DFT results

ScNi2In2 (space group P-3m1, no. 164) / r2SCAN / Sc 3d orbital occupancy per atom 1.9 / Sc 3d-band center vs. E_F (occupied states) -2.11 eV / Ni 3d orbital occupancy per atom 8.9 / Ni 3d-band center vs. E_F (occupied states) -1.77 eV / In 5s orbital occupancy per atom 1.1 / In 5s-band center vs. E_F (occupied states) -6.18 eV
RbNaFe2I8 (space group P-3, no. 147) / r2SCAN+U+rVV10 / Rb 4p orbital occupancy per atom 6.0 / rubidium 4p band centre (filled states only, valence band top at zero) -10.30 eV / Fe 3d orbital occupancy per atom 6.1 / iron 3d band centre (filled states only, valence band top at zero) -5.37 eV / I 5p orbital occupancy per atom 5.5 / iodine 5p band centre (filled states only, valence band top at zero) -1.32 eV
CsAgWS4 (space group P21/m, no. 11) / r2SCAN+rVV10 / Cs 5p orbital occupancy per atom 6.0 / cesium 5p band centre (filled states only, valence band top at zero) -7.85 eV / Ag 4d orbital occupancy per atom 9.7 / silver 4d band centre (filled states only, valence band top at zero) -3.67 eV / W 5d orbital occupancy per atom 4.7 / S 3p orbital occupancy per atom 4.6
YbIrIn5 (space group P4/mmm, no. 123) / r2SCAN / Yb 5d orbital occupancy per atom 2.3 / Yb 5d-band center vs. E_F (occupied states) -3.15 eV / Yb 4f orbital occupancy per atom 13.7 / Yb 4f-band center vs. E_F (occupied states) -0.51 eV / Ir 5d orbital occupancy per atom 8.2 / Ir 5d-band center vs. E_F (occupied states) -2.61 eV
CeRhSn (space group P-62m, no. 189) / r2SCAN / Ce 5d orbital occupancy per atom 2.3 / Ce 5d-band center vs. E_F (occupied states) -2.31 eV / Ce 4f orbital occupancy per atom 1.1 / Ce 4f-band center vs. E_F (occupied states) -0.50 eV / Rh 4d orbital occupancy per atom 8.3 / Rh 4d-band center vs. E_F (occupied states) -2.39 eV
Y8NiSn2 (space group C2/m) / r2SCAN / Y 4d orbital occupancy per atom 2.1 / Y 4d-band center vs. E_F (occupied states) -1.37 eV / Ni 3d orbital occupancy per atom 8.8 / Ni 3d-band center vs. E_F (occupied states) -2.08 eV / Sn 5s orbital occupancy per atom 1.3 / Sn 5s-band center vs. E_F (occupied states) -7.66 eV
SmHP4O12 (space group P-1, no. 2) / r2SCAN / Sm 5d orbital occupancy per atom 1.1 / samarium 5d band centre (filled states only, valence band top at zero) -3.19 eV / H 1s orbital occupancy per atom 0.4 / hydrogen 1s band centre (filled states only, valence band top at zero) -7.41 eV / P 3p orbital occupancy per atom 1.1 / phosphorus 3p band centre (filled states only, valence band top at zero) -5.54 eV
YScPdAg (space group F-43m, no. 216) / r2SCAN / Ag 4d orbital occupancy per atom 9.7 / Ag 4d-band center vs. E_F (occupied states) -5.50 eV
Cs4CuAgP2 (space group C2/m, no. 12) / r2SCAN+rVV10 / Cs 5p orbital occupancy per atom 5.9 / cesium 5p band centre (filled states only, valence band top at zero) -10.03 eV / Cu 3d orbital occupancy per atom 9.8 / copper 3d band centre (filled states only, valence band top at zero) -2.17 eV / Ag 4d orbital occupancy per atom 9.8 / silver 4d band centre (filled states only, valence band top at zero) -4.45 eV
Sr5RhCl5 (space group C2/m) / r2SCAN+rVV10 / Rh 4d orbital occupancy per atom 9.1 / rhodium 4d band centre (filled states only, valence band top at zero) -2.10 eV / Cl 3p orbital occupancy per atom 5.8 / chlorine 3p band centre (filled states only, valence band top at zero) -6.50 eV
CaAgO2 (space group Cmme, no. 67) / r2SCAN / Ag 4d orbital occupancy per atom 9.5 / Ag 4d-band center vs. E_F (occupied states) -4.04 eV / O 2p orbital occupancy per atom 5.2 / O 2p-band center vs. E_F (occupied states) -3.17 eV
Pt15Zn4Sn (space group P4/mmm, no. 123) / r2SCAN / Sn 5p orbital occupancy per atom 2.5 / Sn 5p-band center vs. E_F (occupied states) -5.24 eV